DFT results

formula  symmetry  method  result  observed
indium titanate  #62  r²SCAN+rVV10  ρ 6.29 g/cm3; formation energy ΔEcp relative to the most competing phases -4 meV atom⁻¹; cohesive energy of the solid 5.52 eV atom⁻¹  density 6280 kg/m³
Ti-Ag-Al compound TiAg2Al5  #51  r²SCAN  ρ 5.17 g/cm3; formation energy ΔEcp relative to the most competing phases 37 meV atom⁻¹; cohesive energy of the solid 3.75 eV atom⁻¹; total DOS at the Fermi energy 0.31 per eV per atom  -
In19P14Te7  #157  r²SCAN+rVV10  ρ 5.12 g/cm3; formation energy ΔEcp relative to the most competing phases 54 meV atom⁻¹; cohesive energy of the solid 3.26 eV atom⁻¹; total DOS at the Fermi energy 0.13 per eV per atom  -
ScZr3C3  P2/m  r²SCAN+rVV10  ρ 5.64 g/cm3; formation energy ΔEcp relative to the most competing phases 47 meV atom⁻¹; cohesive energy of the solid 7.33 eV atom⁻¹; total DOS at the Fermi energy 0.29 per eV per atom  -
SrSn2N2 (strontium tin nitride)  #166  r²SCAN+rVV10  ρ 6.05 g/cm3; formation energy ΔEcp relative to the most competing phases 119 meV atom⁻¹; cohesive energy of the solid 4.03 eV atom⁻¹  -
Te3SO12  #2  r²SCAN+D4  ρ 5.13 g/cm3; formation energy ΔEcp relative to the most competing phases 28 meV atom⁻¹  -
Pb26CsSe26F  #160  HSEsol  ρ 8.21 g/cm3  -
thiospinel Rh2FeS4  -  r²SCAN+rVV10  ρ 5.42 g/cm3; formation energy ΔEcp relative to the most competing phases 9 meV atom⁻¹; cohesive energy of the solid 4.73 eV atom⁻¹  -
Sr8Mn2FeN8 (strontium manganese iron nitride)  #12  r²SCAN  ρ 4.52 g/cm3; formation energy ΔEcp relative to the most competing phases -1 meV atom⁻¹; cohesive energy of the solid 4.20 eV atom⁻¹; total DOS at the Fermi energy 0.21 per eV per atom  -
Ti2ZnN (titanium zinc nitride)  #164  revTPSS  ρ 5.66 g/cm3; total DOS at the Fermi energy 0.68 per eV per atom  -
TlBa6Ru4NbO18  P-3m1  r²SCAN+rVV10  ρ 6.72 g/cm3; formation energy ΔEcp relative to the most competing phases 24 meV atom⁻¹; cohesive energy of the solid 5.63 eV atom⁻¹  -
Ta3Ga2C2 (tantalum gallium carbide)  #194  r²SCAN  ρ 11.81 g/cm3; formation energy ΔEcp relative to the most competing phases 10 meV atom⁻¹; cohesive energy of the solid 6.94 eV atom⁻¹; total DOS at the Fermi energy 0.28 per eV per atom  -
Eu2NiN (europium nickel nitride)  #63  r²SCAN  ρ 8.18 g/cm3; formation energy ΔEcp relative to the most competing phases 121 meV atom⁻¹; cohesive energy of the solid 4.05 eV atom⁻¹; total DOS at the Fermi energy 1.68 per eV per atom  -
Mo4Si7  P-4c2  r²SCAN  ρ 6.08 g/cm3; formation energy ΔEcp relative to the most competing phases 158 meV atom⁻¹; cohesive energy of the solid 5.31 eV atom⁻¹; total DOS at the Fermi energy 0.45 per eV per atom  -
HfTa2C3 (hafnium tantalum carbide)  #63  r²SCAN  ρ 13.87 g/cm3; formation energy ΔEcp relative to the most competing phases 14 meV atom⁻¹; cohesive energy of the solid 8.36 eV atom⁻¹; total DOS at the Fermi energy 0.35 per eV per atom  -
Cs2HgSnS4  P2/c  r²SCAN+rVV10  ρ 4.47 g/cm3; formation energy ΔEcp relative to the most competing phases 37 meV atom⁻¹; cohesive energy of the solid 3.15 eV atom⁻¹  -
Al4GaNiCoZr  #107  r²SCAN  ρ 5.56 g/cm3; formation energy ΔEcp relative to the most competing phases 8 meV atom⁻¹; cohesive energy of the solid 4.62 eV atom⁻¹; total DOS at the Fermi energy 0.31 per eV per atom  -
RbBiO3 (rubidium bismuth oxide)  #12  r²SCAN+rVV10  ρ 5.87 g/cm3; formation energy ΔEcp relative to the most competing phases 170 meV atom⁻¹; cohesive energy of the solid 3.53 eV atom⁻¹  -
GeTe3  #25  r²SCAN+rVV10  ρ 6.29 g/cm3; formation energy ΔEcp relative to the most competing phases 93 meV atom⁻¹; cohesive energy of the solid 2.83 eV atom⁻¹; total DOS at the Fermi energy 0.35 per eV per atom  -
Th7Co4Si9 (thorium cobalt silicide)  #174  r²SCAN  ρ 8.80 g/cm3; formation energy ΔEcp relative to the most competing phases 156 meV atom⁻¹; cohesive energy of the solid 5.72 eV atom⁻¹; total DOS at the Fermi energy 0.55 per eV per atom  -
AcWN3 (actinium tungsten nitride)  #161  r²SCAN+rVV10  ρ 11.19 g/cm3; formation energy ΔEcp relative to the most competing phases -105 meV atom⁻¹; cohesive energy of the solid 6.60 eV atom⁻¹  -
Sc5O2N3  #166  r²SCAN  ρ 4.42 g/cm3; cohesive energy of the solid 6.69 eV atom⁻¹; total DOS at the Fermi energy 0.215 per eV per atom  -
thallium antimony disulfide  #148  r²SCAN  ρ 5.60 g/cm3; formation energy ΔEcp relative to the most competing phases 23 meV atom⁻¹; cohesive energy of the solid 3.03 eV atom⁻¹  TlSbS2 (weissbergite, P-1): density 5.79 g/cm³
Nd5AgCdBi  Fmmm  GGA-PBEsol  ρ 8.18 g/cm3; formation energy ΔEcp relative to the most competing phases 44 meV atom⁻¹; total DOS at the Fermi energy 1.05 per eV per atom  -
HgTiO3  R-3c  r²SCAN+U  ρ 8.60 g/cm3; formation energy ΔEcp relative to the most competing phases 76 meV atom⁻¹  -
KLa6O9 (potassium lanthanum oxide)  #166  r²SCAN  ρ 5.66 g/cm3; formation energy ΔEcp relative to the most competing phases 85 meV atom⁻¹; cohesive energy of the solid 6.49 eV atom⁻¹; total DOS at the Fermi energy 0.06 per eV per atom  -
Hf3Sn7O20 (hafnium tin oxide)  #10  r²SCAN  ρ 7.63 g/cm3; formation energy ΔEcp relative to the most competing phases 13 meV atom⁻¹; cohesive energy of the solid 5.73 eV atom⁻¹  -
Zr2Te (zirconium telluride)  #129  r²SCAN+rVV10  ρ 7.01 g/cm3; formation energy ΔEcp relative to the most competing phases 86 meV atom⁻¹; cohesive energy of the solid 5.51 eV atom⁻¹; total DOS at the Fermi energy 0.35 per eV per atom  -
LiAlSiO4  Pnma  r²SCAN  ρ 3.31 g/cm3; formation energy ΔEcp relative to the most competing phases 50 meV atom⁻¹; cohesive energy of the solid 6.02 eV atom⁻¹  LiAlSiO4 (eucryptite, R-3): density 2.661 g/cm³ (X-ray)
MnAl3Cr4O12 (manganese aluminum chromium oxide)  #2  r²SCAN+U  ρ 4.77 g/cm3; formation energy ΔEcp relative to the most competing phases 35 meV atom⁻¹  -
Ni13Pd5In6N4 (nickel palladium indium nitride)  #123  r²SCAN  ρ 9.67 g/cm3; formation energy ΔEcp relative to the most competing phases 35 meV atom⁻¹; cohesive energy of the solid 4.30 eV atom⁻¹; total DOS at the Fermi energy 0.44 per eV per atom  -
Sn4Se9 (tin selenide)  #164  r²SCAN+rVV10  ρ 5.83 g/cm3; formation energy ΔEcp relative to the most competing phases 140 meV atom⁻¹; cohesive energy of the solid 3.21 eV atom⁻¹; total DOS at the Fermi energy 0.28 per eV per atom  -